Computed values

CeU2O6 in Immm / r2SCAN+U / mean Bader effective charge Q_B of Ce: 2.35 e / mean Bader effective charge Q_B of U: 2.69 e / mean Bader effective charge Q_B of O: -1.29 e
C15H17Cl2NO2 in P-1, No. 2 / r2SCAN+rVV10 / mean Bader effective charge Q_B of C: 0.22 e / mean Bader effective charge Q_B of H: 0.04 e / mean Bader effective charge Q_B of O: -1.18 e / mean Bader effective charge Q_B of N: -1.06 e / mean Bader effective charge Q_B of Cl: -0.23 e
Rb6InBi3 in P21/m, No. 11 / r2SCAN+rVV10 / mean Bader effective charge Q_B of Rb: 0.70 e / mean Bader effective charge Q_B of In: 0.11 e / mean Bader effective charge Q_B of Bi: -1.44 e
C6H8FNO2 in P212121, No. 19 / r2SCAN+rVV10 / mean Bader effective charge Q_B of C: 0.48 e / mean Bader effective charge Q_B of H: 0.12 e / mean Bader effective charge Q_B of O: -1.09 e / mean Bader effective charge Q_B of N: -1.00 e / mean Bader effective charge Q_B of F: -0.68 e
hexagonal close-packed Rh / r2SCAN meta-GGA / mean Bader effective charge Q_B of Rh: 0.00 e
RbCo(SeO4)2 in P-1, No. 2 / r2SCAN+U / mean Bader effective charge Q_B of Rb: 0.91 e / mean Bader effective charge Q_B of Co: 1.87 e / mean Bader effective charge Q_B of Se: 2.98 e / mean Bader effective charge Q_B of O: -1.09 e
La2Cu3Au2 in C2/m / r2SCAN meta-GGA / mean Bader effective charge Q_B of La: 1.58 e / mean Bader effective charge Q_B of Cu: -0.30 e / mean Bader effective charge Q_B of Au: -1.13 e
PrNi5 in P6/mmm, No. 191 / r2SCAN meta-GGA / mean Bader effective charge Q_B of Pr: 1.52 e / mean Bader effective charge Q_B of Ni: -0.30 e
MgZrPd2Bi2 in I-42d, No. 122 / r2SCAN meta-GGA / mean Bader effective charge Q_B of Mg: 1.60 e / mean Bader effective charge Q_B of Zr: 1.65 e / mean Bader effective charge Q_B of Pd: -1.22 e / mean Bader effective charge Q_B of Bi: -0.40 e
Hf2PtZn in Amm2, No. 38 / r2SCAN meta-GGA / mean Bader effective charge Q_B of Hf: 1.60 e / mean Bader effective charge Q_B of Pt: -2.12 e / mean Bader effective charge Q_B of Zn: -1.07 e
CeTiGe in I4/mmm, No. 139 / r2SCAN meta-GGA / mean Bader effective charge Q_B of Ce: 1.19 e / mean Bader effective charge Q_B of Ti: 0.76 e / mean Bader effective charge Q_B of Ge: -1.95 e
TaRhIrCu in F-43m, No. 216 / r2SCAN meta-GGA / mean Bader effective charge Q_B of Ta: 1.65 e / mean Bader effective charge Q_B of Rh: -0.63 e / mean Bader effective charge Q_B of Ir: -1.15 e / mean Bader effective charge Q_B of Cu: 0.13 e
NbMo5 in Cmmm / r2SCAN meta-GGA / mean Bader effective charge Q_B of Nb: 0.68 e / mean Bader effective charge Q_B of Mo: -0.14 e
Pt2CuZn4 in P21/c, No. 14 / r2SCAN meta-GGA / mean Bader effective charge Q_B of Pt: -0.98 e / mean Bader effective charge Q_B of Cu: -0.03 e / mean Bader effective charge Q_B of Zn: 0.50 e
Cs2LiGdBr6 in Fm-3m / r2SCAN+rVV10 / mean Bader effective charge Q_B of Cs: 0.86 e / mean Bader effective charge Q_B of Li: 0.91 e / mean Bader effective charge Q_B of Gd: 1.99 e / mean Bader effective charge Q_B of Br: -0.77 e
Tl2Se3O7 in P-1, No. 2 / r2SCAN meta-GGA / mean Bader effective charge Q_B of Tl: 0.81 e / mean Bader effective charge Q_B of Se: 2.03 e / mean Bader effective charge Q_B of O: -1.10 e
CoAuTe4 in C2/m / r2SCAN+rVV10 / mean Bader effective charge Q_B of Co: 0.16 e / mean Bader effective charge Q_B of Au: -0.30 e / mean Bader effective charge Q_B of Te: 0.03 e
CsCl-type HfPd / r2SCAN meta-GGA / mean Bader effective charge Q_B of Hf: 1.59 e / mean Bader effective charge Q_B of Pd: -1.59 e
Ba3CdTi2O8 in P-3m1, No. 164 / r2SCAN meta-GGA / mean Bader effective charge Q_B of Ba: 1.59 e / mean Bader effective charge Q_B of Cd: 1.33 e / mean Bader effective charge Q_B of Ti: 2.16 e / mean Bader effective charge Q_B of O: -1.30 e
Sr3MgPt3 in Cmcm, No. 63 / r2SCAN meta-GGA / mean Bader effective charge Q_B of Sr: 1.31 e / mean Bader effective charge Q_B of Mg: 1.35 e / mean Bader effective charge Q_B of Pt: -1.76 e
NaAuS2 in P21/c, No. 14 / r2SCAN meta-GGA / mean Bader effective charge Q_B of Na: 0.86 e / mean Bader effective charge Q_B of Au: 0.40 e / mean Bader effective charge Q_B of S: -0.63 e
KCuHgCl5 in C2/c, No. 15 / r2SCAN+U+rVV10 / mean Bader effective charge Q_B of K: 0.88 e / mean Bader effective charge Q_B of Cu: 1.00 e / mean Bader effective charge Q_B of Hg: 0.97 e / mean Bader effective charge Q_B of Cl: -0.57 e
Ti2V3B6 in Cmmm, No. 65 / r2SCAN meta-GGA / mean Bader effective charge Q_B of Ti: 1.38 e / mean Bader effective charge Q_B of V: 1.08 e / mean Bader effective charge Q_B of B: -1.00 e
InMoO4 in P21/c, No. 14 / r2SCAN+U / mean Bader effective charge Q_B of In: 2.03 e / mean Bader effective charge Q_B of Mo: 2.69 e / mean Bader effective charge Q_B of O: -1.18 e
C28H29ClCuN3O4 in P1, No. 1 / r2SCAN+rVV10 / mean Bader effective charge Q_B of N: -1.25 e / mean Bader effective charge Q_B of H: 0.06 e / mean Bader effective charge Q_B of Cu: 0.74 e / mean Bader effective charge Q_B of C: 0.08 e / mean Bader effective charge Q_B of O: -1.06 e / mean Bader effective charge Q_B of Cl: 3.29 e
La2MgRh4Ga3 in P-4m2 / r2SCAN meta-GGA / mean Bader effective charge Q_B of La: 1.59 e / mean Bader effective charge Q_B of Mg: 1.50 e / mean Bader effective charge Q_B of Rh: -1.24 e / mean Bader effective charge Q_B of Ga: 0.10 e
Ba5In in P4/mmm / r2SCAN meta-GGA / mean Bader effective charge Q_B of Ba: 0.34 e / mean Bader effective charge Q_B of In: -1.62 e
BaLaIn2 in P4/mmm, No. 123 / r2SCAN meta-GGA / mean Bader effective charge Q_B of Ba: 1.12 e / mean Bader effective charge Q_B of La: 1.22 e / mean Bader effective charge Q_B of In: -1.17 e
RaLaMgRuO6 in I-4, No. 82 / r2SCAN meta-GGA / mean Bader effective charge Q_B of Ra: 1.61 e / mean Bader effective charge Q_B of La: 2.17 e / mean Bader effective charge Q_B of Mg: 1.76 e / mean Bader effective charge Q_B of Ru: 2.07 e / mean Bader effective charge Q_B of O: -1.27 e
C12H9O3PSe in R3c / r2SCAN+rVV10 / mean Bader effective charge Q_B of C: 0.04 e / mean Bader effective charge Q_B of H: 0.12 e / mean Bader effective charge Q_B of P: 2.30 e / mean Bader effective charge Q_B of O: -1.14 e / mean Bader effective charge Q_B of Se: -0.49 e
KTl2In3Br6 in C2/m, No. 12 / r2SCAN+rVV10 / mean Bader effective charge Q_B of K: 0.83 e / mean Bader effective charge Q_B of Tl: 0.66 e / mean Bader effective charge Q_B of In: 0.72 e / mean Bader effective charge Q_B of Br: -0.72 e
Li4Ge9O20 in C2, No. 5 / r2SCAN meta-GGA / mean Bader effective charge Q_B of Li: 0.92 e / mean Bader effective charge Q_B of Ge: 2.52 e / mean Bader effective charge Q_B of O: -1.32 e